DFT results

WNbSSe$_{3}$ in P3m1, #156 | rVV10 | formation energy: -0.72 eV atom⁻¹
GaBaPO in P3m1, #156 | DFT (PBEsol) | formation energy: -1.58 eV atom⁻¹
TaWGeSi3 in P4mm | WC | formation energy: -0.35 eV atom⁻¹
CoFe$_{2}$ in Cmmm, #65 | MACE-MPA-0 (machine-learned potential) | formation energy: -0.04 eV atom⁻¹
Ga$_{2}$LuYTe$_{6}$ in Cm, #8 | HSE06+D3(BJ) | formation energy: -0.96 eV atom⁻¹
Ca3Mg2Al in P4/mmm | rev-vdW-DF2 (remark: doubtful: it includes the strain energy of another functional's geometry) | formation energy: -0.17 eV atom⁻¹
Ra$_{2}$SeF$_{2}$ in I4/mmm, #139 | PET-MAD-S 1.6 (machine-learned potential) | formation energy: -3.25 eV atom⁻¹
AuLaSi$_{2}$ in R$\bar{3}$m, #166 | HSE06 hybrid DFT (remark: doubtful: it includes the strain energy of another functional's geometry) | formation energy: -0.54 eV atom⁻¹
Au2Ni3Sn2 in R-3m | DFT-LDA | formation energy: -0.09 eV atom⁻¹
LiKO$_{2}$ in P6$_{3}$/mmc, #194 | DFT (PBEsol) | formation energy: -1.24 eV atom⁻¹
Al$_{2}$Cu$_{2}$SeS$_{3}$ in C2, #5 | PET-MAD-S 1.6 (machine-learned potential) | formation energy: -0.93 eV atom⁻¹
InSc$_{2}$YN$_{4}$ in I$\bar{4}$m2, #119 | r2SCAN meta-GGA | formation energy: -1.54 eV atom⁻¹
Sn$_{4}$AuPdMg$_{2}$Ba$_{4}$ in Imm2, #44 | PET-OMat-S (machine-learned potential) | formation energy: -0.58 eV atom⁻¹
CaSrSSe in R3m, #160 | r²SCAN+D3(BJ)-ATM | formation energy: -2.45 eV atom⁻¹
In$_{4}$CdSb$_{4}$S in R3m, #160 | PET-OMAD-S (machine-learned potential) | formation energy: -0.15 eV atom⁻¹
Si2STeSe2 in Cm | RPA@r²SCAN | formation energy: -0.47 eV atom⁻¹
FeCs$_{2}$GeTe$_{4}$ in I$\bar{4}$2m, #121 | PET-OMat-S (machine-learned potential) | formation energy: -0.47 eV atom⁻¹
Sn3Se2Te in P21/m | optB86b-vdW (remark: doubtful: it includes the strain energy of another functional's geometry) | formation energy: -0.42 eV atom⁻¹
NbSc$_{2}$LiO$_{6}$ in R3, #146 | r2SCAN meta-GGA | formation energy: -3.29 eV atom⁻¹
CuRbS in I4/mmm, #139, started as I-4m2 | DFT (PBEsol) | formation energy: -0.69 eV atom⁻¹
Cd$_{3}$BeTe$_{4}$ in I$\bar{4}$2m, #121 | DFT-LDA (remark: doubtful: it includes the strain energy of another functional's geometry) | formation energy: -0.32 eV atom⁻¹
PdLaGe$_{2}$Si in I4mm, #107 | rev-vdW-DF2 | formation energy: -0.65 eV atom⁻¹
Au$_{3}$RhV$_{4}$ in I4/mmm, #139 | r2SCAN meta-GGA | formation energy: -0.08 eV atom⁻¹
RhFe$_{2}$ in Fd$\bar{3}$m, #227 | rev-vdW-DF2 | formation energy: 0.04 eV atom⁻¹
Ru$_{2}$HfSb$_{2}$ in I4/mmm, #139 | DFT (PBEsol) | formation energy: 0.10 eV atom⁻¹
CoMn$_{5}$ in P$\bar{6}$2m, #189 | OFR2 | formation energy: 0.04 eV atom⁻¹
Al$_{3}$GaN$_{3}$As in R3m, #160 | r2SCAN meta-GGA | formation energy: -0.79 eV atom⁻¹
LiNaH$_{2}$S$_{2}$ in C2, #5 | HSE06 hybrid DFT (remark: doubtful: it includes the strain energy of another functional's geometry) | formation energy: -0.80 eV atom⁻¹
HgCd$_{4}$S$_{4}$Te in Imm2, #44 | DFT (PBEsol) | formation energy: -0.48 eV atom⁻¹
Al4NPAs2 in Pm | vdW-DF3-opt2 (remark: doubtful: it includes the strain energy of another functional's geometry) | formation energy: -0.61 eV atom⁻¹
ZnTa$_{2}$C in R3m, #160 | PET-OMat-S (machine-learned potential) | formation energy: -0.40 eV atom⁻¹
D022 Ni$_{3}$Mo | BLYP (remark: doubtful: it includes the strain energy of another functional's geometry) | formation energy: -0.02 eV atom⁻¹